Calculated properties

crystal	symmetry	functional	remark	result
Ca3Mg2Ag	Cmmm	r²SCAN	-	plasma energy ħω_p 4.76 eV; RMS Fermi velocity 5.63 ×10⁵ m/s; ρ0λ product 13.2 ×10⁻¹⁶ Ω m²; smallest principal plasma frequency 4.39 eV; ωp,max 4.95 eV; best-axis ρλ 12.4 ×10⁻¹⁶ Ω m²
NaLaFeWO6	P21	r2SCAN+U	-	maximum sphere-projected spin moment 3.42 μB; E(best non-AM order) − E(best AM order) -2.6 meV per magnetic atom
La2PrNdO4Se3	Amm2	r²SCAN	-	nearest-neighbour Pr–O distance 2.34 Å; nearest-neighbour Nd–O distance 2.37 Å; nearest-neighbour La–O distance 2.39 Å; Se–Se nearest-neighbor distance 2.48 Å
HfNb2Sb	Cmcm	r²SCAN	-	average Bader volume of Hf 16.9 Å3; average Bader volume of Nb 17.9 Å3; average Bader volume of Sb 27.4 Å3
Au4 Ca1 Mg3	P4/mmm	r²SCAN	-	mean Bader effective charge QB of Ca 1.39 e; mean Bader effective charge QB of Mg 1.60 e; mean Bader effective charge QB of Au -1.54 e
BaSi2-type BaGe2	-	r²SCAN	-	elastic stiffness constant C11 42.0 GPa; elastic stiffness constant C12 21.6 GPa; elastic stiffness constant C13 22.0 GPa; elastic stiffness constant C22 63.3 GPa; elastic stiffness constant C23 19.8 GPa; elastic stiffness constant C33 58.8 GPa
As1 Ni14 V1	P4/mmm	r²SCAN	-	unsigned quadrupole coupling constant (QCC) of As 5.60 MHz; highest ν_NQR(As) 2.80 MHz
Co5 Fe1 Hf6	Immm	r²SCAN	-	magnetization M 0.42 μB per atom
Co8 Mg3 Nb1	P3m1	r²SCAN	-	magnetization M 1.01 μB per atom
C13H13F3N2O4S	P-1	r2SCAN+rVV10	-	theoretical lowest direct bandgap 2.96 eV
Ag1 Np1 O8 Y2	C2/m	r2SCAN + spin-orbit coupling	Its Ag is formally divalent, but has no moment here. Opposed spins weren't tried, and may lie lower and have a far wider gap, so this state and its values may be false	valence-band spin splitting 0.00 meV; valence-band spin-splitting strength αv 0.00 eV Å; CB spin splitting 0.00 meV; spin-splitting parameter α of the conduction band 0.00 eV Å
Al1 Nb1 V2	Fm-3m	r2SCAN shifted to the HSE06 gap	-	α at 589 nm (direct transitions only) 69 per μm; ideal solar cell efficiency for a 0.5 μm thick absorber with direct absorption only 31.4 %
Ge8 Ni7	P2/m	r²SCAN	-	ρλ along the worst axis 43.5 ×10⁻¹⁶ Ω m²
Y2NpO6	P42/mnm	r²SCAN	-	in-plane (ab) electron effective mass 7.7 m0; me* along c 3.3 m0
Mg1 Ru1 Sn1	Fdd2	r²SCAN	-	unsigned quadrupole coupling constant (QCC) of Ru 53.0 MHz; highest ν_NQR(Ru) 14.3 MHz; electric field gradient Vzz at Sn -8.33 ×10²¹ V/m²; EFG asymmetry parameter η at the Sn site 0.31
Ag2 Ba1 Cl6 Pb1	R3	r2SCAN shifted to the HSE06 gap + spin-orbit coupling	-	ordinary index no at 589 nm (E ⊥ c) 1.99; real part of the refractive index for E ∥ c at 589 nm 1.92
Al2 In5 Ti4	P2/m	r²SCAN	-	bulk modulus K 90 GPa
In4 Sr3	Immm	r²SCAN	-	reflectivity (450 nm) 51 %; reflectivity (550 nm) 60 %; reflectivity (633 nm) 57 %; reflectivity (650 nm) 57 %
Mg2 N2 Zn1	I4/mmm	r²SCAN	-	elastic stiffness constant C11 258 GPa; elastic stiffness constant C12 14.7 GPa; elastic stiffness constant C13 48.4 GPa; elastic stiffness constant C33 377 GPa; elastic stiffness constant C44 34.3 GPa; elastic stiffness constant C66 45.3 GPa
Hf2 Sn1 Zr1	Cmcm	r²SCAN	-	real dielectric function ε1(633 nm) 2.3; imaginary permittivity ε″ at 633 nm 21
La1 Mg3 Sc2	P4/mmm	r²SCAN	-	plasma energy ħω_p 2.66 eV; RMS Fermi velocity 2.83 ×10⁵ m/s; ρ0λ product 21.8 ×10⁻¹⁶ Ω m²; smallest principal plasma frequency 2.10 eV; ωp,max 2.91 eV; best-axis ρλ 18.2 ×10⁻¹⁶ Ω m²
La4N2Se3	C2/m	r2SCAN+rVV10	-	mh at 17° to the (001) plane normal 1.0 m0; b-axis hole effective mass 1.5 m0; hole effective mass at 17° from the a axis 4.6 m0
Ni1 Te2 Y1	P2/m	r2SCAN+rVV10	-	V/N 25.8 Å³/atom
Ca8 Co1 O28 Si8 Zn3	P-4	r2SCAN+U	-	magnetization M 0.06 μB per atom
Ba1 Br6 K2 Mn1	P21/c	r2SCAN+U+rVV10	-	theoretical lowest direct bandgap 4.47 eV
CsSrZnCl5	C2/c	r2SCAN+rVV10	-	mean Bader effective charge QB of Cs 0.88 e; mean Bader effective charge QB of Sr 1.63 e; mean Bader effective charge QB of Zn 1.19 e; mean Bader effective charge QB of Cl -0.74 e
Au1 F6 Ra1	P-1	r²SCAN	-	V/N 15.5 Å³/atom
Gd1 O6 Ru1 Sr2	C2/m	r²SCAN	-	magnetization M 0.00 μB per atom
Pb5 Rh4	Fmmm	r²SCAN	-	theoretical band gap including spin-orbit coupling 0.00 eV
Li1 Nd1 O12 P4	C2/c	r²SCAN	-	bulk modulus K 59 GPa
Ca6 Ga1 Sb2	P-62m	r2SCAN+rVV10	-	ΔEf -0.83 eV/atom
Ga4 Rh2 Ru1	I4/mmm	r²SCAN	metallic, and in good metals electrons carry most of the heat	bulk modulus divided by modulus of rigidity 2.36; compressional wave velocity 5.50 km s⁻¹; sound velocity vT (shear mode) 2.86 km s⁻¹; average sound speed v_avg 3.20 km s⁻¹; θ_Debye 387 K; minimal lattice thermal conductivity (k_min) 1.0 W m-1 K-1